Computed values

Q: What does vdW-DF give for CGe2Sn in P3m1, No. 156?
A: The cell volume per atom is 22.0 A^3/atom.